Simulation summary

r2SCAN run on hexagonal perovskite rubidium nickel chloride, ε_biax = -2.25% in the (0001) plane, all other strains zero (remark: without LO-TO splitting) finished: top zone-centre optical mode = 299 1/cm
PBE run on beta-Sn3N4 in P63/m finished: atomic volume = 17.4 Å³/atom
SevenNet-l3i5 (machine-learned potential) run on Ba2SrZr3O9 in P4/mmm finished: formation enthalpy = -3.22 eV atom⁻¹
PET-MAD-S 1.6 (machine-learned potential) run on Hf3Si3N8 in Pm finished: wavenumber of the lowest-lying optical phonon at the Brillouin zone centre (negative if imaginary) = 59.65 1/cm
PET-MAD-S 1.6 (machine-learned potential) run on YIn₄N₅ in R-3m finished: wavenumber of the lowest-lying optical phonon at the Brillouin zone centre (negative if imaginary) = 73.92 1/cm
PBE+D3(BJ) run on Mo₃VS₈ in Imm2, [001] axis strained uniaxially by +0.5% finished: atomic volume = 17.0 Å³/atom
PBEsol run on WSi in Cmmm finished: atomic volume = 14.2 Å³/atom
PBEsol run on Pd₃PtGe₂Si₂ in Pm finished: N(E) within ~0.2 eV of E_F = 0.259 states/eV per atom